DFT results

Within DFT (PBEsol), Y3Rh2Pt (space group P4/mmm) (on the lattice of Sc3Rh2Pt) is found to have a bulk modulus of 238 GPa.

Within hybrid DFT (HSE06), CaBiAsO6 (space group P312) is found to have a mean electron effective mass of 0.45 electron masses.

Within DFT (r2SCAN), In5N3As2 (space group R3m) (remark: doubtful) is found to have a density of states within about 0.2 eV of the Fermi level of 0.077 states/eV per atom.

Within hybrid DFT (HSE06), Fe7Ni3 (space group C2/m) (+1% uniaxial strain along [001]) is found to have a net magnetic moment of 2.27 μB per atom. In the lab, unstrained Fe0.7Ni0.3 (alloy) shows a saturation moment per atom of 2.272 μB (2 K, mean moment, mainly bcc with minor fcc before annealing).

Within vdW-DF2, Hf5CrN6 (space group C2/m) (remark: not the ground state) is found to have a net magnetic moment of 0.18 μB per atom.

Fe3Ni2 (space group P-3m1) was studied in EAM (force field), where its bulk modulus equals 111 GPa. As measured, Fe0.60Ni0.40 (alloy, Fm-3m) has a bulk modulus of 129 GPa (paramagnetic-state modulus).

Within DFT (PBEsol), SrCuSb (space group P63/mmc) is found to have a volume of 25.2 Å³ per atom.

Within PET-OMAD-S (machine-learned potential), RbLiZnTe2 (space group I-4m2) is found to have a volume of 28.6 Å³ per atom.

TaMoIrRh (space group Pmmm) was studied in hybrid DFT (HSE06) (remark: doubtful), where its mean Fermi velocity equals 6.337 10⁵ m/s.

Within DFT (PBEsol), MgSn2PbTe4 (space group P2/m) is found to have a lowest optical phonon at the zone centre (negative if imaginary) of 30.63 cm⁻¹.

Within DFT (r2SCAN), Hg3Cu7 (space group C2/m) (ε_[001] = +1.5%, uniaxial) is found to have a density of states within about 0.2 eV of the Fermi level of 0.264 states/eV per atom and a uniaxial stress, positive in tension of 1.127 GPa.

Within PET-MAD-S 1.6 (machine-learned potential), RbLiH2Br2Cl2 (space group P1) is found to have a formation energy of -1.26 eV per atom.

LaScCu2O4 (space group P-3m1) was studied in DFT (r2SCAN) (remark: doubtful), where its hole mass (harmonic mean over directions) equals 1.390 m_e.

Within PET-OMat-S (machine-learned potential), Mn7Ga2O6 (space group C2/m) is found to have a bulk modulus of 53 GPa.

Within DFT (PBEsol), Ti2CoPd2Si4 (space group P-3m1) is found to have a lowest optical phonon at the zone centre (negative if imaginary) of 58.09 cm⁻¹.

Within DFT (PBEsol), NbAg2 (space group Immm) (lattice fixed to that of NbPt2) is found to have a bulk modulus of 224 GPa.

Pb2La2ZnW2O12 (space group R-3) was studied in SCAN (remark: doubtful: it includes the strain energy of another functional's geometry), where its formation energy equals -2.51 eV per atom.

CaMgCo4 (space group F-43m) (ε_[001] = +1.5%, uniaxial) was studied in DFT (PBEsol), where its net magnetic moment equals 0.92 μB per atom.

LiIrSi2O6 (space group R3) was studied in hybrid DFT (HSE06), where its volume equals 8.5 Å³ per atom.

Within DFT-LDA, VNi (space group Pm-3m) is found to have a net magnetic moment of 0.00 μB per atom.

Within hybrid DFT (HSE06), ordered Mg0.5Cd0.5Se (space group Amm2) (ε_biax = -0.5% in the (100) plane) is found to have a computed smallest direct gap of 2.365 eV, a median energy of the optical transitions of 6.717 eV, an energy relative to the unstrained cell of 0.260 meV/atom and a mean in-plane stress, positive in tension of -0.188 GPa.

CaCoS2O8 (space group C2/m) was studied in hybrid DFT (HSE06), where its shortest distance from O to its first shell of neighbours equals 1.446 Å and its longest distance from O to its first shell of neighbours equals 1.481 Å.

Within PBEsol+DMFT, Ca4Ir2Rh2AlGa (space group C2) is found to have a computed band gap of 0.00 eV.

Within DFT (r2SCAN), V2PtNi3 (space group P4/mmm) is found to have a density of states within about 0.2 eV of the Fermi level of 1.114 states/eV per atom, a shear modulus (Hill average) of 81.54 GPa, a Young's modulus (Hill average) of 219.1 GPa, an elastic constant C11 of 401.2 GPa, an elastic constant C12 of 129.1 GPa and an elastic constant C13 of 180.8 GPa.